[r²SCAN] ZrSr2O4 in Pbam, at 300 kelvin: ω at 50% κph accumulation (100 nm grains) = 97 cm^-1, ω at 90% κph accumulation (100 nm grains) = 250 cm^-1
[r2SCAN+U] CrLaSrO4 in I4mm, at 300 kelvin: ω at 50% κph accumulation (100 nm grains) = 103 cm^-1, ω at 90% κph accumulation (100 nm grains) = 379 cm^-1
[r²SCAN] AlRhTiMg in F-43m, at 600 kelvin: ω at 50% κph accumulation (100 nm grains) = 96 cm^-1, ω at 90% κph accumulation (100 nm grains) = 232 cm^-1
[r2SCAN+U] CoLa2Ba2Te2O12 in R-3, at 300 kelvin: ω at 50% κph accumulation (100 nm grains) = 55 cm^-1, ω at 90% κph accumulation (100 nm grains) = 180 cm^-1